According to r2SCAN on r2SCAN+rVV10 geometries, a slab model of the tetragonal HfO2 (110) surface (P42/nmc, free-standing, 6 cation layers) (top and bottom surfaces each with 1 H2O added per 26 Å², Miller indices of the 3.6 × 3.6 × 5.2 Å cell) (remark: the same calculation in r2SCAN+rVV10 missed its lab check; it may have no barrier to the lower form; the bare film was held to its symmetry; only metastable) has an energy change from the bare film (per H2O taken up, negative if favorable) of -1.982 eV. At the r2SCAN+rVV10 level, a cubic ZrO2 (111) slab model (space group P-43m, 5 cation layers, no substrate) (45 Å² surface cell, 1 HF added to each of the top and bottom faces) (remark: not checked against measurements; the film left that phase as it relaxed, and what it became depends on the search; the bare film was held to its symmetry) shows an energy change from the bare film (per HF taken up, negative if favorable) of -2.444 eV.